First-principles data

When SiH4 adsorbed on 4H-SiC(000-1), with one H on each top C atom (coverage 1.02 per nm², intact) is calculated with r2SCAN+rVV10, the shortest non-bonded adsorbate Si to surface H distance is 3.19 angstrom and the largest change in Si-H bond length on adsorption is 0.001 angstrom. When TiN(111) with 1 ML NH on the next N sites and adsorbed Si2H6 (adsorbed as the whole molecule, 1.08 per square nanometre) is calculated with r2SCAN+rVV10 (remark: an idealized termination), the shortest non-bonded adsorbate Si to surface H distance is 2.90 angstrom, the largest change in Si-Si bond length on adsorption is 0.014 angstrom and the largest change in Si-H bond length on adsorption is 0.002 angstrom. When SiH2(NEt2)2 adsorbed on Si0.5Ge0.5(100)-(2×1), with one H on each dimer atom (adsorbed as the whole molecule, 0.41 per square nanometre) is calculated with r2SCAN+rVV10 (remark: one random arrangement of the alloy), the shortest non-bonded adsorbate Si to surface H distance is 2.77 angstrom.